First-principles data

We ran DFT (PBEsol) on HfPd2Cu (space group I4/mmm) and found that its average DOS within approximately ±0.2 eV of the Fermi level is 0.367 states/eV per atom, its mean Fermi velocity ⟨v_F⟩ is 5.455 10⁵ m/s, its G_Hill is 72.74 GPa, its Hill Young's modulus E_H is 193.2 GPa, its elastic stiffness c11 is 238.7 GPa and its elastic stiffness c12 is 167.0 GPa. When SrAuSn (space group P63/mmc) (on the lattice of BaAuSn) is calculated with r2SCAN meta-GGA, the average DOS within approximately ±0.2 eV of the Fermi level is 0.771 states/eV per atom, the direction-averaged ω_p is 4.446 eV, the ħω_p,ab is 5.321 eV, the c-axis Drude plasma frequency is 1.637 eV, the ρ_0λ averaged over transport directions is 16.70 10⁻¹⁶ Ω m² and the product of resistivity and electron mean free path in the ab plane is 12.43 10⁻¹⁶ Ω m². When SrSn5 (space group P6/mmm) (using the SrIn5 cell parameters) is calculated with DFT-LDA, the average DOS within approximately ±0.2 eV of the Fermi level is 0.417 states/eV per atom. When MnSn4 (space group Im-3m) is calculated with r2SCAN meta-GGA, the average DOS within approximately ±0.2 eV of the Fermi level is 0.428 states/eV per atom, the spin polarization P close to the Fermi level is 21.41 %, the G_Hill is 26.80 GPa, the Hill Young's modulus E_H is 68.92 GPa, the elastic stiffness c11 is 90.69 GPa and the elastic stiffness c12 is 35.18 GPa. We ran DFT (PBEsol) on YTaAl4 (space group F-43m) (using the ScTaAl4 cell parameters) and found that its average DOS within approximately ±0.2 eV of the Fermi level is 0.310 states/eV per atom. We ran HSE06 hybrid DFT on VMoN2 (space group Pnnm) and found that its average DOS within approximately ±0.2 eV of the Fermi level is 0.369 states/eV per atom. When ZnNiP (space group I4/mmm) is calculated with MVS, the average DOS within approximately ±0.2 eV of the Fermi level is 0.203 states/eV per atom. When Sc2ZrZn (space group P4/mmm) is calculated with r2SCAN meta-GGA (remark: doubtful: the average over energy may be far from the value at the Fermi level itself, and can even change the other way), the average DOS within approximately ±0.2 eV of the Fermi level is 0.965 states/eV per atom. We ran r2SCAN meta-GGA on TaAlW2 (space group Fm-3m) and found that its average DOS within approximately ±0.2 eV of the Fermi level is 0.916 states/eV per atom and its mean Fermi velocity ⟨v_F⟩ is 4.327 10⁵ m/s. We ran DFT-LDA on YRu2P2 (space group I4/mmm) (using the ScRu2P2 cell parameters) and found that its average DOS within approximately ±0.2 eV of the Fermi level is 0.362 states/eV per atom. We ran DFT (PBEsol) on Ru2ZrN (space group Cmmm) and found that its average DOS within approximately ±0.2 eV of the Fermi level is 0.651 states/eV per atom, its G_Hill is 87.24 GPa, its Hill Young's modulus E_H is 233.5 GPa, its Poisson's ratio (Voigt–Reuss–Hill average) is 0.339, its longitudinal sound velocity v_l (polycrystalline) is 6.190 km/s and its transverse acoustic velocity v_T in polycrystalline form is 3.058 km/s. When BaLaCuO4 (space group I4mm) (+3% (001) biaxial strain, out-of-plane dimension fixed) is calculated with DFT (PBEsol), the average DOS within approximately ±0.2 eV of the Fermi level is 0.255 states/eV per atom, the elastic strain energy is 20.94 meV atom⁻¹ and the average in-plane stress (tensile positive) is 7.597 GPa. When Zr2CO (space group R-3m) is calculated with LAK, the average DOS within approximately ±0.2 eV of the Fermi level is 0.278 states/eV per atom and the mean Fermi velocity ⟨v_F⟩ is 7.037 10⁵ m/s. We ran DFT-LDA on PtNi5 (space group P-6m2) (+1.5% equibiaxial strain in (0001)) and found that its average DOS within approximately ±0.2 eV of the Fermi level is 1.964 states/eV per atom, its spin polarization P close to the Fermi level is -79.57 %, its maximum local spin moment is 0.662 Bohr magnetons and its average in-plane stress (tensile positive) is 5.672 GPa. We ran LAK on fluorite-type CoSi2 (-3% axial strain along [111] at fixed cross-section) and found that its average DOS within approximately ±0.2 eV of the Fermi level is 0.319 states/eV per atom, its mean Fermi velocity ⟨v_F⟩ is 7.803 10⁵ m/s, its elastic strain energy is 12.45 meV atom⁻¹ and its uniaxial stress (tension positive) is -10.48 GPa. When CaCuGeH (space group P4/nmm) is calculated with SCAN, the average DOS within approximately ±0.2 eV of the Fermi level is 0.324 states/eV per atom. We ran r2SCAN+SOC on BaCuGaGe2 (space group I-4m2) and found that its average DOS within approximately ±0.2 eV of the Fermi level is 0.230 states/eV per atom. We ran optB88-vdW on BaScPd2Ga2 (space group P-3m1) and found that its average DOS within approximately ±0.2 eV of the Fermi level is 0.754 states/eV per atom. We ran OFR2 on Hf2ZrAl3 (space group Cmmm) (using the Hf2ZrIn3 cell parameters) and found that its average DOS within approximately ±0.2 eV of the Fermi level is 0.743 states/eV per atom. We ran r2SCAN meta-GGA on Pb4SiGe3 (space group R3m) (on the lattice of Sn4SiGe3) and found that its average DOS within approximately ±0.2 eV of the Fermi level is 0.198 states/eV per atom. When TiTa5C3 (space group R3) is calculated with HSE06 hybrid DFT, the average DOS within approximately ±0.2 eV of the Fermi level is 0.245 states/eV per atom. When Ti2Ni2Si (space group Immm) is calculated with DFT (PBEsol), the average DOS within approximately ±0.2 eV of the Fermi level is 0.987 states/eV per atom, the G_Hill is 60.75 GPa, the Hill Young's modulus E_H is 164.0 GPa, the direction-averaged ω_p is 3.824 eV, the ρ_0λ averaged over transport directions is 9.859 10⁻¹⁶ Ω m² and the Poisson's ratio (Voigt–Reuss–Hill average) is 0.349. When Pt3Cd (space group Pm-3m) is calculated with HISS+SOC (remark: doubtful), the average DOS within approximately ±0.2 eV of the Fermi level is 0.656 states/eV per atom and the mean Fermi velocity ⟨v_F⟩ is 4.777 10⁵ m/s. When Zn2Y (space group P6/mmm) is calculated with r2SCAN meta-GGA, the average DOS within approximately ±0.2 eV of the Fermi level is 0.608 states/eV per atom, the mean Fermi velocity ⟨v_F⟩ is 5.405 10⁵ m/s, the direction-averaged ω_p is 5.460 eV, the ħω_p,ab is 4.772 eV, the c-axis Drude plasma frequency is 6.627 eV and the ρ_0λ averaged over transport directions is 11.07 10⁻¹⁶ Ω m².